Relaxed structures from a DFT study of these cases:
- H2O adsorbed on a full inhibitor layer of pyridine (bound by pyridine → C5H4N* + ½ H2; 4.6 per nm²) on bare Mo(110)
- the reaction C5H4N* + H2O → pyridine + OH* at a full inhibitor layer of pyridine (bound by pyridine → C5H4N* + ½ H2; 4.6 per nm²) on bare Mo(110)

They can include metastable forms and reference structures, such as a clean host or a free molecule. Learned potentials proposed many of the starting structures, and made any amorphous part.

A slab (C35H30Mo88N7O), relaxed in r2SCAN+rVV10 with the first 44 atoms held:
161
Lattice="12.9631 0 0 -6.1003 11.8623 0 0 0 27.5" pbc="T T F"
Mo 6.482 0 6
Mo 9.15 0.539 6
Mo 11.819 1.078 6
Mo 1.525 1.618 6
Mo 4.194 2.157 6
Mo 6.863 2.696 6
Mo 9.532 3.235 6
Mo -0.762 3.774 6
Mo 1.906 4.314 6
Mo 4.575 4.853 6
Mo 7.244 5.392 6
Mo -3.05 5.931 6
Mo -0.381 6.47 6
Mo 2.288 7.01 6
Mo 4.957 7.549 6
Mo 7.625 8.088 6
Mo -2.669 8.627 6
Mo 0 9.166 6
Mo 2.669 9.706 6
Mo 5.338 10.245 6
Mo -4.957 10.784 6
Mo -2.288 11.323 6
Mo 0 0 8.223
Mo 2.669 0.539 8.223
Mo 5.338 1.078 8.223
Mo 8.007 1.618 8.223
Mo 10.676 2.157 8.223
Mo 0.381 2.696 8.223
Mo 3.05 3.235 8.223
Mo 5.719 3.774 8.223
Mo 8.388 4.314 8.223
Mo -1.906 4.853 8.223
Mo 0.763 5.392 8.223
Mo 3.431 5.931 8.223
Mo 6.1 6.47 8.223
Mo 8.769 7.01 8.223
Mo -1.525 7.549 8.223
Mo 1.144 8.088 8.223
Mo 3.813 8.627 8.223
Mo 6.482 9.166 8.223
Mo -3.813 9.706 8.223
Mo -1.144 10.245 8.223
Mo 1.525 10.784 8.223
Mo 4.194 11.323 8.223
Mo 6.453 0.007 10.419
Mo 6.876 2.693 10.446
Mo -0.775 3.788 10.415
Mo 4.972 7.538 10.438
Mo 7.623 8.113 10.446
Mo 2.677 9.686 10.449
Mo 5.309 10.259 10.439
Mo -2.283 11.29 10.434
Mo 9.14 0.536 10.478
Mo 11.83 1.085 10.491
Mo 1.55 1.615 10.454
Mo 4.173 2.165 10.465
Mo 9.542 3.249 10.471
Mo 1.879 4.3 10.496
Mo 4.563 4.837 10.463
Mo 7.241 5.387 10.466
Mo 9.89 5.961 10.458
Mo -0.384 6.476 10.481
Mo 2.283 7.016 10.455
Mo -2.656 8.632 10.457
Mo 0.018 9.177 10.481
Mo -4.973 10.772 10.475
Mo 5.375 1.077 12.545
Mo 2.626 0.51 12.583
Mo 8.02 1.637 12.626
Mo 10.677 2.137 12.642
Mo 5.742 3.793 12.649
Mo 8.376 4.307 12.626
Mo -1.84 4.829 12.64
Mo 0.783 5.389 12.649
Mo 3.403 5.877 12.611
Mo 6.063 6.491 12.583
Mo 8.763 7.019 12.576
Mo -1.517 7.55 12.627
Mo 3.807 8.674 12.61
Mo -1.15 10.228 12.639
Mo 4.21 11.324 12.617
Mo 6.856 11.821 12.626
Mo 0.346 2.66 12.705
Mo 1.15 8.011 12.67
Mo 6.455 9.127 12.663
Mo -3.742 9.769 12.714
Mo 1.533 10.831 12.652
Mo 3.171 3.198 12.773
C 6.829 0.582 14.231
N 5.13 5.38 14.246
C -2.634 6.349 14.212
C 2.836 10.085 14.233
C 1.21 1.426 14.259
C -1.298 3.298 14.262
N -0.209 4.23 14.299
N 9.185 5.505 14.286
N -0.018 11.223 14.271
N 2.585 1.783 14.361
C 4.038 4.463 14.367
N 2.371 8.74 14.359
C 7.23 9.343 14.658
N -4.377 9.502 14.765
H 6.441 6.728 15.167
C 5.581 6.087 15.346
H 3.656 11.756 15.332
H 12.508 0.609 15.382
C 0.609 0.821 15.409
H 4.369 1.638 15.428
C -2.098 6.815 15.449
H -1.189 7.41 15.408
H -0.742 9.658 15.425
C 3.339 10.719 15.412
C 7.169 1.165 15.493
C 3.312 1.393 15.467
H 7.705 2.11 15.478
H 10.253 2.238 15.497
C 11.115 2.899 15.521
H 7.805 4.52 15.494
C 0.265 4.644 15.528
C 8.651 5.198 15.515
H 1.085 5.349 15.478
C -0.271 10.632 15.495
H 2.123 7.085 15.586
C 2.46 8.114 15.579
C 3.48 4.368 15.685
H 2.658 3.683 15.829
H 5.423 9.049 15.774
C 6.494 9.176 15.844
H -2.697 9.666 15.944
C -3.766 9.503 15.956
C 1.335 0.56 16.541
C 2.727 0.82 16.556
C 4.983 6.022 16.566
C 3.363 10.082 16.622
C 6.851 0.578 16.688
C -1.342 3.319 16.715
C -0.244 4.215 16.711
C 3.896 5.13 16.742
C 9.161 5.67 16.688
C -2.668 6.51 16.654
C 2.91 8.741 16.703
C 0.069 11.196 16.681
C 7.125 9.138 17.077
C -4.457 9.311 17.139
H 6.181 2.895 17.19
H 0.851 0.132 17.41
H 3.339 0.566 17.412
H 6.243 4.394 17.365
H 5.352 6.651 17.367
H 3.725 10.596 17.506
H 7.148 1.036 17.624
H 11.175 2.996 17.648
O 6.688 3.581 17.639
H 0.187 4.583 17.634
H 8.701 5.362 17.617
H -2.236 6.886 17.574
H 2.921 8.199 17.641
H -0.159 10.674 17.602
H 3.409 5.039 17.707
H 6.545 8.995 17.984
H -3.921 9.307 18.08

A slab (C35H30Mo88N7O), relaxed in r2SCAN+rVV10 with the first 44 atoms held:
161
Lattice="12.9631 0 0 -6.1003 11.8623 0 0 0 27.5" pbc="T T F"
Mo 6.482 0 6
Mo 9.15 0.539 6
Mo 11.819 1.078 6
Mo 1.525 1.618 6
Mo 4.194 2.157 6
Mo 6.863 2.696 6
Mo 9.532 3.235 6
Mo -0.762 3.774 6
Mo 1.906 4.314 6
Mo 4.575 4.853 6
Mo 7.244 5.392 6
Mo -3.05 5.931 6
Mo -0.381 6.47 6
Mo 2.288 7.01 6
Mo 4.957 7.549 6
Mo 7.625 8.088 6
Mo -2.669 8.627 6
Mo 0 9.166 6
Mo 2.669 9.706 6
Mo 5.338 10.245 6
Mo -4.957 10.784 6
Mo -2.288 11.323 6
Mo 0 0 8.223
Mo 2.669 0.539 8.223
Mo 5.338 1.078 8.223
Mo 8.007 1.618 8.223
Mo 10.676 2.157 8.223
Mo 0.381 2.696 8.223
Mo 3.05 3.235 8.223
Mo 5.719 3.774 8.223
Mo 8.388 4.314 8.223
Mo -1.906 4.853 8.223
Mo 0.763 5.392 8.223
Mo 3.431 5.931 8.223
Mo 6.1 6.47 8.223
Mo 8.769 7.01 8.223
Mo -1.525 7.549 8.223
Mo 1.144 8.088 8.223
Mo 3.813 8.627 8.223
Mo 6.482 9.166 8.223
Mo -3.813 9.706 8.223
Mo -1.144 10.245 8.223
Mo 1.525 10.784 8.223
Mo 4.194 11.323 8.223
Mo 6.453 0.008 10.416
Mo 6.877 2.696 10.445
Mo -0.774 3.783 10.405
Mo 4.972 7.537 10.439
Mo 7.623 8.111 10.447
Mo 5.309 10.259 10.439
Mo -2.284 11.287 10.434
Mo 9.14 0.537 10.478
Mo 11.83 1.084 10.491
Mo 1.55 1.611 10.455
Mo 4.171 2.165 10.464
Mo 9.544 3.25 10.471
Mo 1.879 4.299 10.494
Mo 4.562 4.839 10.463
Mo 7.24 5.388 10.469
Mo 9.889 5.958 10.461
Mo -0.383 6.478 10.481
Mo 2.282 7.017 10.454
Mo -2.655 8.629 10.462
Mo 0.017 9.178 10.483
Mo 2.675 9.687 10.45
Mo -4.973 10.769 10.475
Mo 5.371 1.074 12.537
Mo 2.624 0.506 12.582
Mo 8.022 1.634 12.624
Mo 10.678 2.143 12.644
Mo 5.74 3.791 12.643
Mo 8.366 4.298 12.638
Mo -1.827 4.832 12.633
Mo 0.785 5.389 12.645
Mo 3.402 5.875 12.607
Mo 6.058 6.487 12.588
Mo 8.77 7.006 12.583
Mo -1.509 7.558 12.625
Mo 3.806 8.678 12.61
Mo -1.146 10.224 12.646
Mo 4.212 11.326 12.616
Mo 6.858 11.82 12.627
Mo 0.344 2.663 12.702
Mo 1.153 8.012 12.675
Mo 6.452 9.125 12.662
Mo -3.74 9.76 12.716
Mo 1.53 10.831 12.657
Mo 3.166 3.201 12.773
C 6.819 0.607 14.23
C 1.204 1.428 14.249
C -2.65 6.259 14.198
C 2.816 10.079 14.24
C -1.308 3.302 14.264
N -0.205 4.219 14.293
N 5.105 5.406 14.253
N 9.116 5.493 14.311
N 0 11.232 14.279
N 2.586 1.775 14.35
C 4.05 4.454 14.375
N 2.384 8.725 14.363
C 7.222 9.329 14.658
N -4.382 9.464 14.758
H 6.392 6.773 15.172
H -1.138 7.295 15.34
H 3.587 11.77 15.346
H 12.494 0.642 15.385
C 0.601 0.821 15.399
C 3.322 1.323 15.428
H 4.381 1.558 15.392
H 7.586 2.207 15.449
C 5.579 6.078 15.364
C -2.087 6.765 15.406
C 3.303 10.724 15.421
C 7.091 1.241 15.484
H 10.237 2.262 15.507
C 11.099 2.924 15.528
C 0.273 4.643 15.518
H 1.113 5.324 15.462
H -0.688 9.665 15.455
C -0.261 10.66 15.51
H 7.691 4.647 15.559
C 8.572 5.277 15.552
H 2.205 7.048 15.578
C 2.506 8.089 15.576
C 3.532 4.305 15.703
H 2.706 3.625 15.844
H 5.415 9.07 15.784
C 6.489 9.177 15.847
C -3.765 9.456 15.946
H -2.692 9.597 15.927
C 1.338 0.5 16.508
C 2.741 0.711 16.498
C 5.064 5.913 16.609
C -2.678 6.565 16.624
C 3.345 10.081 16.628
C 6.739 0.686 16.683
C -1.37 3.371 16.716
C -0.263 4.258 16.705
C 9.106 5.79 16.698
C 2.942 8.723 16.702
C 0.016 11.274 16.69
C 3.997 5.002 16.784
C 7.125 9.129 17.077
C -4.454 9.278 17.132
H 3.365 0.381 17.321
H 0.861 0.055 17.371
H 5.471 6.492 17.428
H -2.227 6.965 17.524
H 3.689 10.6 17.515
H 6.946 1.203 17.613
H 0.164 4.644 17.621
H 8.627 5.579 17.645
H 2.981 8.173 17.634
H -0.221 10.768 17.618
H 11.139 3.073 17.654
H 3.534 4.859 17.754
H 1.37 2.68 17.944
H 6.548 8.996 17.988
H -3.913 9.265 18.071
H 2.803 2.542 18.367
O 1.984 2.975 18.628

A slab (C35H28Mo88N7), relaxed in r2SCAN+rVV10 with the first 44 atoms held:
158
Lattice="12.9631 0 0 -6.1003 11.8623 0 0 0 27.5" pbc="T T F"
Mo 6.482 0 6
Mo 9.15 0.539 6
Mo 11.819 1.078 6
Mo 1.525 1.618 6
Mo 4.194 2.157 6
Mo 6.863 2.696 6
Mo 9.532 3.235 6
Mo -0.762 3.774 6
Mo 1.906 4.314 6
Mo 4.575 4.853 6
Mo 7.244 5.392 6
Mo -3.05 5.931 6
Mo -0.381 6.47 6
Mo 2.288 7.01 6
Mo 4.957 7.549 6
Mo 7.625 8.088 6
Mo -2.669 8.627 6
Mo 0 9.166 6
Mo 2.669 9.706 6
Mo 5.338 10.245 6
Mo -4.957 10.784 6
Mo -2.288 11.323 6
Mo 0 0 8.223
Mo 2.669 0.539 8.223
Mo 5.338 1.078 8.223
Mo 8.007 1.618 8.223
Mo 10.676 2.157 8.223
Mo 0.381 2.696 8.223
Mo 3.05 3.235 8.223
Mo 5.719 3.774 8.223
Mo 8.388 4.314 8.223
Mo -1.906 4.853 8.223
Mo 0.763 5.392 8.223
Mo 3.431 5.931 8.223
Mo 6.1 6.47 8.223
Mo 8.769 7.01 8.223
Mo -1.525 7.549 8.223
Mo 1.144 8.088 8.223
Mo 3.813 8.627 8.223
Mo 6.482 9.166 8.223
Mo -3.813 9.706 8.223
Mo -1.144 10.245 8.223
Mo 1.525 10.784 8.223
Mo 4.194 11.323 8.223
Mo 6.452 0.01 10.416
Mo 6.876 2.696 10.447
Mo -0.772 3.781 10.401
Mo 4.972 7.537 10.439
Mo 7.624 8.111 10.448
Mo 5.309 10.259 10.439
Mo -2.284 11.287 10.434
Mo 9.139 0.538 10.478
Mo 11.83 1.083 10.491
Mo 1.551 1.61 10.455
Mo 4.171 2.165 10.464
Mo 9.545 3.25 10.471
Mo 1.88 4.299 10.493
Mo 4.562 4.839 10.464
Mo 7.241 5.388 10.47
Mo 9.888 5.957 10.461
Mo -0.382 6.478 10.481
Mo 2.283 7.018 10.453
Mo -2.655 8.629 10.462
Mo 0.018 9.179 10.484
Mo 2.676 9.687 10.451
Mo -4.974 10.769 10.476
Mo 5.37 1.076 12.539
Mo 2.626 0.507 12.581
Mo 8.022 1.635 12.626
Mo 10.675 2.146 12.644
Mo 5.742 3.792 12.644
Mo 8.361 4.298 12.644
Mo -1.826 4.834 12.631
Mo 0.784 5.391 12.644
Mo 3.4 5.875 12.608
Mo 6.056 6.488 12.587
Mo 8.775 7.002 12.585
Mo -1.506 7.564 12.625
Mo 3.805 8.68 12.61
Mo -1.146 10.225 12.646
Mo 4.212 11.328 12.616
Mo 6.855 11.822 12.628
Mo 0.342 2.663 12.698
Mo 1.152 8.015 12.675
Mo 6.454 9.125 12.663
Mo -3.741 9.761 12.716
Mo 1.53 10.833 12.658
Mo 3.164 3.199 12.772
C 6.817 0.609 14.231
C -2.655 6.232 14.193
C 2.814 10.081 14.241
C 1.199 1.424 14.25
C -1.312 3.311 14.263
N -0.202 4.219 14.291
N 5.099 5.416 14.251
N 9.098 5.491 14.321
N -0.002 11.233 14.277
N 2.575 1.775 14.357
C 4.045 4.46 14.373
N 2.384 8.724 14.363
C 7.232 9.341 14.656
N -4.373 9.486 14.763
H 6.376 6.794 15.168
H -1.123 7.268 15.311
H 3.578 11.773 15.349
H 12.484 0.629 15.369
C 0.588 0.826 15.398
H 4.355 1.609 15.431
C 5.57 6.09 15.361
C -2.082 6.758 15.389
H -0.693 9.663 15.447
C 3.298 10.726 15.423
C 7.081 1.243 15.487
C 3.298 1.368 15.459
H 7.575 2.209 15.455
H 10.226 2.281 15.507
C 11.101 2.927 15.527
C 0.293 4.622 15.517
H 1.133 5.302 15.459
C -0.269 10.66 15.506
H 7.673 4.677 15.591
C 8.558 5.302 15.568
H 2.212 7.046 15.576
C 2.51 8.087 15.575
C 3.532 4.306 15.704
H 2.71 3.622 15.846
H 5.421 9.081 15.776
C 6.494 9.194 15.844
H -2.691 9.644 15.94
C -3.762 9.494 15.954
C 1.31 0.554 16.53
C 2.704 0.796 16.545
C 5.067 5.913 16.609
C -2.676 6.593 16.611
C 3.345 10.081 16.628
C 6.717 0.689 16.683
C -1.341 3.34 16.715
C -0.221 4.21 16.703
C 9.101 5.831 16.702
C 2.946 8.721 16.701
C -0.004 11.276 16.687
C 4.009 4.994 16.785
C 7.124 9.162 17.077
C -4.457 9.324 17.138
H 0.82 0.13 17.397
H 3.314 0.531 17.4
H 5.477 6.49 17.429
H -2.219 7.006 17.502
H 3.687 10.601 17.516
H 6.912 1.209 17.614
H 0.227 4.567 17.622
H 2.99 8.17 17.632
H -0.251 10.773 17.614
H 11.18 3.027 17.654
H 8.625 5.64 17.655
H 3.57 4.836 17.765
H 6.542 9.034 17.985
H -3.921 9.325 18.079

A slab (C30H25Mo88N6O), relaxed in r2SCAN+rVV10 with the first 44 atoms held:
150
Lattice="12.9631 0 0 -6.1003 11.8623 0 0 0 27.5" pbc="T T F"
Mo 6.482 0 6
Mo 9.15 0.539 6
Mo 11.819 1.078 6
Mo 1.525 1.618 6
Mo 4.194 2.157 6
Mo 6.863 2.696 6
Mo 9.532 3.235 6
Mo -0.762 3.774 6
Mo 1.906 4.314 6
Mo 4.575 4.853 6
Mo 7.244 5.392 6
Mo -3.05 5.931 6
Mo -0.381 6.47 6
Mo 2.288 7.01 6
Mo 4.957 7.549 6
Mo 7.625 8.088 6
Mo -2.669 8.627 6
Mo 0 9.166 6
Mo 2.669 9.706 6
Mo 5.338 10.245 6
Mo -4.957 10.784 6
Mo -2.288 11.323 6
Mo 0 0 8.223
Mo 2.669 0.539 8.223
Mo 5.338 1.078 8.223
Mo 8.007 1.618 8.223
Mo 10.676 2.157 8.223
Mo 0.381 2.696 8.223
Mo 3.05 3.235 8.223
Mo 5.719 3.774 8.223
Mo 8.388 4.314 8.223
Mo -1.906 4.853 8.223
Mo 0.763 5.392 8.223
Mo 3.431 5.931 8.223
Mo 6.1 6.47 8.223
Mo 8.769 7.01 8.223
Mo -1.525 7.549 8.223
Mo 1.144 8.088 8.223
Mo 3.813 8.627 8.223
Mo 6.482 9.166 8.223
Mo -3.813 9.706 8.223
Mo -1.144 10.245 8.223
Mo 1.525 10.784 8.223
Mo 4.194 11.323 8.223
Mo 6.453 0.01 10.413
Mo 1.552 1.598 10.449
Mo -0.763 3.77 10.384
Mo 4.546 4.844 10.44
Mo 4.98 7.541 10.442
Mo 7.632 8.116 10.446
Mo 2.676 9.687 10.45
Mo -2.285 11.288 10.447
Mo 9.141 0.542 10.479
Mo 11.825 1.076 10.489
Mo 4.172 2.163 10.451
Mo 6.877 2.724 10.472
Mo 9.554 3.259 10.485
Mo 1.875 4.291 10.478
Mo 7.249 5.385 10.486
Mo 9.891 5.945 10.466
Mo -0.385 6.473 10.479
Mo 2.288 7.009 10.458
Mo -2.652 8.63 10.458
Mo 0.016 9.18 10.482
Mo 5.309 10.258 10.45
Mo -4.97 10.769 10.479
Mo 6.036 6.518 12.532
Mo 2.619 0.548 12.592
Mo 5.381 1.082 12.562
Mo 8.063 1.598 12.589
Mo 5.663 3.736 12.639
Mo -1.855 4.849 12.637
Mo 0.8 5.396 12.638
Mo 3.407 5.875 12.564
Mo 8.792 6.998 12.583
Mo -1.492 7.594 12.639
Mo 3.804 8.654 12.617
Mo -1.149 10.243 12.637
Mo 4.219 11.314 12.615
Mo 6.847 11.838 12.625
Mo 10.671 2.166 12.654
Mo 0.3 2.669 12.673
Mo 3.126 3.232 12.668
Mo 1.155 8.018 12.672
Mo 6.484 9.131 12.679
Mo -3.762 9.764 12.723
Mo 1.537 10.825 12.661
Mo 8.299 4.377 12.81
C 6.884 0.595 14.224
C 1.207 1.455 14.245
C -2.611 6.129 14.195
C 2.84 10.065 14.236
N 2.529 1.97 14.345
C -1.314 3.395 14.275
N -0.102 4.166 14.282
N -0.026 11.269 14.259
O 6.782 4.082 14.353
N 9.023 5.714 14.427
N 2.362 8.724 14.363
C 7.297 9.372 14.662
N -4.347 9.699 14.808
H 6.777 3.285 14.9
H -0.866 7.045 15.112
C -1.92 6.805 15.252
H 3.704 11.719 15.332
H 12.555 0.578 15.394
C 0.62 0.927 15.436
H 1.46 4.953 15.408
H -0.84 9.738 15.406
C 3.383 10.682 15.407
C 7.237 1.147 15.501
C 3.217 1.871 15.534
H 7.914 1.998 15.507
H 4.232 2.254 15.507
C 0.492 4.472 15.495
C -0.341 10.7 15.48
H 10.141 2.544 15.552
C 11.078 3.091 15.551
C 8.442 5.973 15.641
H 2.1 7.066 15.584
C 2.48 8.081 15.574
H 7.424 5.622 15.743
H 5.511 8.833 15.727
C 6.544 9.139 15.827
C -3.799 9.882 16.014
H -2.764 10.194 16.031
C -2.526 7.032 16.462
C 1.305 0.91 16.62
C 3.445 10.026 16.606
C 6.822 0.612 16.687
C 2.642 1.381 16.666
C -1.314 3.482 16.726
C -0.076 4.175 16.691
C 9.112 6.592 16.659
C 2.982 8.688 16.687
C -0.032 11.272 16.672
C 7.109 9.308 17.08
C -4.524 9.71 17.18
H -1.981 7.513 17.267
H 0.826 0.541 17.518
H 3.843 10.523 17.483
H 7.105 1.071 17.627
H 3.215 1.358 17.584
H 0.439 4.451 17.602
H 8.605 6.749 17.601
H 3.019 8.137 17.618
H -0.322 10.778 17.59
H 11.174 3.258 17.673
H 6.514 9.141 17.973
H -4.046 9.878 18.137

A slab (C30H25Mo88N6O), relaxed in r2SCAN+rVV10 with the first 44 atoms held:
150
Lattice="12.9631 0 0 -6.1003 11.8623 0 0 0 27.5" pbc="T T F"
Mo 6.482 0 6
Mo 9.15 0.539 6
Mo 11.819 1.078 6
Mo 1.525 1.618 6
Mo 4.194 2.157 6
Mo 6.863 2.696 6
Mo 9.532 3.235 6
Mo -0.762 3.774 6
Mo 1.906 4.314 6
Mo 4.575 4.853 6
Mo 7.244 5.392 6
Mo -3.05 5.931 6
Mo -0.381 6.47 6
Mo 2.288 7.01 6
Mo 4.956 7.549 6
Mo 7.625 8.088 6
Mo -2.669 8.627 6
Mo 0 9.166 6
Mo 2.669 9.706 6
Mo 5.338 10.245 6
Mo -4.956 10.784 6
Mo -2.288 11.323 6
Mo 0 0 8.223
Mo 2.669 0.539 8.223
Mo 5.338 1.078 8.223
Mo 8.007 1.618 8.223
Mo 10.676 2.157 8.223
Mo 0.381 2.696 8.223
Mo 3.05 3.235 8.223
Mo 5.719 3.774 8.223
Mo 8.388 4.314 8.223
Mo -1.906 4.853 8.223
Mo 0.763 5.392 8.223
Mo 3.431 5.931 8.223
Mo 6.1 6.47 8.223
Mo 8.769 7.01 8.223
Mo -1.525 7.549 8.223
Mo 1.144 8.088 8.223
Mo 3.813 8.627 8.223
Mo 6.482 9.166 8.223
Mo -3.813 9.706 8.223
Mo -1.144 10.245 8.223
Mo 1.525 10.784 8.223
Mo 4.194 11.323 8.223
Mo 6.453 0.008 10.417
Mo 1.548 1.598 10.444
Mo 4.17 2.164 10.449
Mo 6.87 2.693 10.447
Mo -0.759 3.775 10.384
Mo 7.63 8.119 10.439
Mo 5.308 10.258 10.44
Mo -2.28 11.287 10.445
Mo 9.136 0.537 10.482
Mo 11.82 1.077 10.49
Mo 9.546 3.249 10.473
Mo 1.874 4.3 10.479
Mo 4.561 4.841 10.47
Mo 7.241 5.389 10.471
Mo 9.894 5.96 10.453
Mo -0.385 6.481 10.482
Mo 2.277 7.007 10.461
Mo 4.974 7.534 10.453
Mo -2.655 8.631 10.463
Mo 0.016 9.177 10.49
Mo 2.676 9.685 10.453
Mo -4.972 10.774 10.478
Mo 2.623 0.521 12.59
Mo 5.36 1.117 12.563
Mo 8.017 1.642 12.628
Mo 10.66 2.162 12.646
Mo 5.698 3.784 12.639
Mo 8.335 4.295 12.644
Mo -1.856 4.855 12.621
Mo 3.397 5.819 12.62
Mo 6.096 6.538 12.581
Mo 8.791 6.989 12.584
Mo -1.487 7.583 12.644
Mo 3.8 8.674 12.605
Mo -1.154 10.228 12.648
Mo 4.208 11.333 12.622
Mo 6.841 11.838 12.624
Mo 0.298 2.666 12.674
Mo 3.072 3.165 12.651
Mo 0.814 5.392 12.669
Mo 1.153 8.008 12.684
Mo 6.461 9.119 12.668
Mo -3.754 9.752 12.722
Mo 1.528 10.84 12.663
O 5.055 5.434 14.079
C 6.786 0.595 14.232
C 1.167 1.4 14.242
C -2.71 6.061 14.207
C 2.819 10.066 14.235
N 2.491 1.916 14.344
C -1.288 3.452 14.257
N -0.042 4.163 14.315
N 8.938 5.537 14.338
N -0.017 11.211 14.28
N 2.373 8.714 14.364
C 7.24 9.256 14.673
N -4.385 9.519 14.778
H 5.091 5.646 15.019
H -1.079 6.981 15.299
H 3.64 11.741 15.334
H 12.533 0.471 15.376
C 0.602 0.813 15.416
C -2.11 6.638 15.37
C 3.352 10.695 15.407
C 7.067 1.224 15.487
C 3.198 1.759 15.515
H 4.214 2.142 15.491
H 7.546 2.198 15.454
H 10.115 2.582 15.466
C 11.086 3.068 15.504
C 0.552 4.364 15.547
H 1.523 4.845 15.5
H -0.693 9.632 15.45
C -0.264 10.627 15.509
H 7.316 5.147 15.573
C 8.302 5.599 15.554
H 2.125 7.057 15.59
C 2.5 8.075 15.577
H 5.466 8.797 15.788
C 6.52 9.033 15.858
C -3.783 9.631 15.969
H -2.731 9.882 15.952
C 1.312 0.723 16.582
C 2.647 1.196 16.628
C -2.773 6.681 16.567
C 3.433 10.039 16.604
C 6.732 0.654 16.684
C -1.282 3.33 16.702
C -0.022 3.985 16.718
C 8.885 6.137 16.662
C 2.995 8.692 16.688
C 0.019 11.237 16.689
C 7.139 9.126 17.094
C -4.471 9.452 17.155
H -2.292 7.097 17.445
H 0.856 0.292 17.464
H 3.242 1.117 17.529
H 3.818 10.546 17.482
H 6.941 1.166 17.616
H 11.199 3.052 17.631
H 0.498 4.178 17.647
H 8.344 6.143 17.599
H 3.032 8.148 17.624
H -0.212 10.728 17.616
H 6.569 8.961 18.005
H -3.949 9.556 18.098
